Simulation summary

DFT-PBEsol predicts that TiOsTe (F-43m) (remark: without LO-TO splitting) has a highest zone-center phonon of 229 cm-1.
SevenNet-l3i5 (machine-learned potential) predicts that MgZrIrNi (F-43m) (remark: without LO-TO splitting) has a highest zone-center phonon of 256 cm-1.
PET-OMat-S (machine-learned potential) gives Ga3AlN3Sb (P3m1) (remark: without LO-TO splitting) a highest zone-center phonon of 679 cm-1.
DFT-PBEsol gives MgPt<sub>6</sub>Si (P4/mmm) (remark: without LO-TO splitting) a highest zone-center phonon of 302 cm-1.
HSE12 predicts that CsK2ScP2O8 (P-3m1) (remark: without LO-TO splitting) has a highest zone-center phonon of 1186 cm-1.
DFT-r2SCAN gives AlB<sub>2</sub>As<sub>3</sub> (I-4m2) (at 5 GPa) (remark: without LO-TO splitting) a highest zone-center phonon of 685 cm-1.
DFT (LDA) predicts that Y2C electride (R-3m) (+1.6% biaxial strain in the (0001) plane, other dimensions held) (remark: without LO-TO splitting) has a highest zone-center phonon of 383 cm-1.
DFT-r2SCAN predicts that FeCo<sub>2</sub>Ga<sub>3</sub> (P4/mmm) (remark: doubtful: it relaxed to a cell whose proportions differ from the given one's by over 8%; without LO-TO splitting) has a highest zone-center phonon of 259 cm-1.
DFT-r2SCAN gives ordered Ga<sub>0.25</sub>Al<sub>0.75</sub>N (P-43m) (at 20 GPa) (remark: without LO-TO splitting) a highest zone-center phonon of 797 cm-1.
HSE12 gives B19 TiPd (Pmma) (+2.4% biaxial strain parallel to (100)) (remark: without LO-TO splitting) a highest zone-center phonon of 228 cm-1.
DFT-PBEsol gives La2ScZn (P4mm) (remark: without LO-TO splitting) a highest zone-center phonon of 179 cm-1.
vdW-DF2 predicts that Ba2SrBi2 (P-3m1) (remark: without LO-TO splitting) has a highest zone-center phonon of 96 cm-1.